Simulation summary

With PBEsol+DMFT, we obtain for Mn4Zn3GaSi4 (Amm2, No. 38) (on the lattice of Mn4Zn3GaGe4) a long-time d-shell moment in the paramagnet (maximum over sites) of 2.321 μB and an instantaneous d-shell moment (maximum over sites) of 2.809 μB.

With PBEsol+DMFT, we obtain for PbFe2I6 (C2/m, No. 12) a long-time d-shell moment in the paramagnet (maximum over sites) of 3.886 μB and an instantaneous d-shell moment (maximum over sites) of 3.902 μB.

Calculations on ZrWV4 (F-43m, No. 216) with PBEsol+DMFT yield a long-time d-shell moment in the paramagnet (maximum over sites) of 0.231 μB, an instantaneous d-shell moment (maximum over sites) of 1.885 μB and a quasiparticle mass enhancement of 1.196.

Calculations on WFeCoSi (F-43m, No. 216) with PBEsol+DMFT yield a long-time d-shell moment in the paramagnet (maximum over sites) of 0.932 μB, an instantaneous d-shell moment (maximum over sites) of 1.858 μB and a quasiparticle mass enhancement of 2.252.

Calculations on Mg2V4CN (P-3m1) with PBEsol+DMFT yield a long-time d-shell moment in the paramagnet (maximum over sites) of 0.251 μB, an instantaneous d-shell moment (maximum over sites) of 1.899 μB and a quasiparticle mass enhancement of 1.334.

With PBEsol+DMFT, we obtain for Ti4S3O3 (C2, No. 5) a long-time d-shell moment in the paramagnet (maximum over sites) of 0.301 μB, an instantaneous d-shell moment (maximum over sites) of 1.448 μB and a quasiparticle mass enhancement of 1.420.

With PBEsol+DMFT, we obtain for Pr2Mn4Si3Ge (Amm2, No. 38) a long-time d-shell moment in the paramagnet (maximum over sites) of 1.918 μB and an instantaneous d-shell moment (maximum over sites) of 2.617 μB.

With PBEsol+DMFT, we obtain for Rb2PdAgF6 (Fm-3m, No. 225) a long-time d-shell moment in the paramagnet (maximum over sites) of 1.177 μB, an instantaneous d-shell moment (maximum over sites) of 1.565 μB and a quasiparticle mass enhancement of 3.191.

With PBEsol+DMFT, we obtain for L12 MnPt3 (Pm-3m, No. 221) a long-time d-shell moment in the paramagnet (maximum over sites) of 3.958 μB and an instantaneous d-shell moment (maximum over sites) of 4.065 μB.

Calculations on Zr4NiCo (I422, No. 97) with PBEsol+DMFT yield a long-time d-shell moment in the paramagnet (maximum over sites) of 0.156 μB, an instantaneous d-shell moment (maximum over sites) of 1.438 μB and a quasiparticle mass enhancement of 1.087.

With PBEsol+DMFT, we obtain for Mn2P (I4/mcm, No. 140) (+3.6% shear strain between [001] and [110]) a long-time d-shell moment in the paramagnet (maximum over sites) of 0.729 μB, an instantaneous d-shell moment (maximum over sites) of 2.074 μB and a quasiparticle mass enhancement of 1.847.

With PBEsol+DMFT, we obtain for Ca2Rh3As (R-3m, No. 166) a long-time d-shell moment in the paramagnet (maximum over sites) of 0.044 μB, an instantaneous d-shell moment (maximum over sites) of 1.089 μB and a quasiparticle mass enhancement of 1.117.

With PBEsol+DMFT, we obtain for TiW3CN3 (Pmm2) a long-time d-shell moment in the paramagnet (maximum over sites) of 0.059 μB, an instantaneous d-shell moment (maximum over sites) of 1.430 μB and a quasiparticle mass enhancement of 1.021.

With PBEsol+DMFT, we obtain for LuVS4 (C2/c, No. 15) a long-time d-shell moment in the paramagnet (maximum over sites) of 0.109 μB, an instantaneous d-shell moment (maximum over sites) of 1.733 μB and a quasiparticle mass enhancement of 1.140.

With PBEsol+DMFT, we obtain for YRh4P3 (P4/mmm) a long-time d-shell moment in the paramagnet (maximum over sites) of 0.040 μB, an instantaneous d-shell moment (maximum over sites) of 1.201 μB and a quasiparticle mass enhancement of 1.078.

With PBEsol+DMFT, we obtain for TiRu2In (Fm-3m) a long-time d-shell moment in the paramagnet (maximum over sites) of 0.126 μB, an instantaneous d-shell moment (maximum over sites) of 1.518 μB and a quasiparticle mass enhancement of 1.178.

With PBEsol+DMFT, we obtain for antiperovskite Cr3PtN a long-time d-shell moment in the paramagnet (maximum over sites) of 0.914 μB, an instantaneous d-shell moment (maximum over sites) of 2.244 μB and a quasiparticle mass enhancement of 1.944.

Calculations on RhInSn (Ima2, No. 46) with PBEsol+DMFT yield a long-time d-shell moment in the paramagnet (maximum over sites) of 0.053 μB, an instantaneous d-shell moment (maximum over sites) of 1.138 μB and a quasiparticle mass enhancement of 1.049.

With PBEsol+DMFT, we obtain for Co2Ga2Ge (P-3m1, No. 164) a long-time d-shell moment in the paramagnet (maximum over sites) of 0.134 μB, an instantaneous d-shell moment (maximum over sites) of 1.363 μB and a quasiparticle mass enhancement of 1.341.

With PBEsol+DMFT, we obtain for Hf2Mn3Fe (R-3m) (+2% uniaxial strain along [0001]) a long-time d-shell moment in the paramagnet (maximum over sites) of 0.755 μB, an instantaneous d-shell moment (maximum over sites) of 2.155 μB and a quasiparticle mass enhancement of 1.785.

Calculations on Co2CrSe4 (P-42m, No. 111) with PBEsol+DMFT yield a long-time d-shell moment in the paramagnet (maximum over sites) of 1.026 μB, an instantaneous d-shell moment (maximum over sites) of 2.083 μB and a quasiparticle mass enhancement of 2.304.

Calculations on Cr2MoRu (R-3m, No. 166) with PBEsol+DMFT yield a long-time d-shell moment in the paramagnet (maximum over sites) of 0.568 μB, an instantaneous d-shell moment (maximum over sites) of 2.057 μB and a quasiparticle mass enhancement of 1.416.

With PBEsol+DMFT, we obtain for Cs2PdSe2 (Immm, No. 71) a long-time d-shell moment in the paramagnet (maximum over sites) of 0.013 μB and an instantaneous d-shell moment (maximum over sites) of 0.771 μB.

With PBEsol+DMFT, we obtain for tetragonal MnN (+1.6% biaxial strain in the (001) plane) a long-time d-shell moment in the paramagnet (maximum over sites) of 3.761 μB and an instantaneous d-shell moment (maximum over sites) of 3.928 μB.

Calculations on SrRuO4F (C2/m, No. 12) with PBEsol+DMFT yield a long-time d-shell moment in the paramagnet (maximum over sites) of 0.496 μB, an instantaneous d-shell moment (maximum over sites) of 1.713 μB and a quasiparticle mass enhancement of 1.327.

With PBEsol+DMFT, we obtain for CoBiS (Pmn2_1, No. 31) a long-time d-shell moment in the paramagnet (maximum over sites) of 0.187 μB, an instantaneous d-shell moment (maximum over sites) of 1.387 μB and a quasiparticle mass enhancement of 1.431.

With PBEsol+DMFT, we obtain for RhPt2Sn (P4/mmm, No. 123) a long-time d-shell moment in the paramagnet (maximum over sites) of 0.130 μB, an instantaneous d-shell moment (maximum over sites) of 1.204 μB and a quasiparticle mass enhancement of 1.110.

Calculations on YTiInGa (F-43m, No. 216) (on the lattice of YScInGa) with PBEsol+DMFT yield a long-time d-shell moment in the paramagnet (maximum over sites) of 1.114 μB, an instantaneous d-shell moment (maximum over sites) of 1.902 μB and a quasiparticle mass enhancement of 2.027.

Calculations on Cr2MoFe6Si3 (Immm, No. 71) with PBEsol+DMFT yield a long-time d-shell moment in the paramagnet (maximum over sites) of 1.774 μB and an instantaneous d-shell moment (maximum over sites) of 2.502 μB.

With PBEsol+DMFT, we obtain for Hf2NiIr (Fm-3m) a long-time d-shell moment in the paramagnet (maximum over sites) of 0.092 μB, an instantaneous d-shell moment (maximum over sites) of 1.016 μB and a quasiparticle mass enhancement of 1.106.

Calculations on RuPdSi2 (Pmc2_1, No. 26) with PBEsol+DMFT yield a long-time d-shell moment in the paramagnet (maximum over sites) of 0.037 μB, an instantaneous d-shell moment (maximum over sites) of 1.399 μB and a quasiparticle mass enhancement of 1.047.

Calculations on Cs2RuClBr5 (I4mm) with PBEsol+DMFT yield a long-time d-shell moment in the paramagnet (maximum over sites) of 1.738 μB and an instantaneous d-shell moment (maximum over sites) of 2.132 μB.